First-principles data

O vacancy near the amorphous-Al$_{2}$O$_{3}$/bixbyite-In$_{2}$O$_{3}$(001) interface, 5.2 Å into the amorphous Al2O3 from interface 1; TASK (remark: one site in one model; one charge is only metastable; the defect moves or rebonds away from this site; a lower structure may be missing; the same calculation in HSE06 missed its lab check); +2/+1 transition level above the VBM of bixbyite In$_{2}$O$_{3}$: 4.83 eV; +2/0 transition level above the VBM of bixbyite In$_{2}$O$_{3}$: 4.26 eV